First-principles data

1. Cs₃BiSbBr₉ (space group P3m1, #156), +1.12% [112̄0]/[11̄00] shear strain: AM05 calculated E_g^dir 2.112 eV